Simulation summary

## amorphous SiO2 with a surface OH density of 4.1 nm⁻², band of the C-H stretch of CH bonded to two C and Ru (4 modes per cell) at the reacting site before the step O-H* + O-Ru(EtCp)* → (O)2Ru* + EtCpH (earlier: Ru(EtCp)(dmpd) binds at O-H and loses dmpd as Hdmpd; dmpd = 2,4-dimethylpentadienyl), 1.5 nm² per periodic cell
rev-vdW-DF2 results
remark: one small patch, and a learned potential made the glass
mean length of the stretching bonds: 1.090 Å